DFT results

DFT (r2SCAN) gives a nanosheet of ordered W0.5Mo0.5S2 (-2% uniaxial strain in its plane, at right angles to a shortest lattice vector) a conduction-band effective mass of 0.40 m_e.

Measurements on FePt (chemically ordered) find an ordered moment of 2.8 μB (for Fe, neutron diffraction). DFT (PBEsol) predicts that FePt (R-3m) has an electronic density of states near the Fermi level (within about 0.2 eV) of 0.746 states/eV per atom, an avg. Fermi velocity v_F of 4.530 10⁵ m/s, a spin polarization around the Fermi energy of -49.82 % and a largest on-site spin moment of 2.892 μB.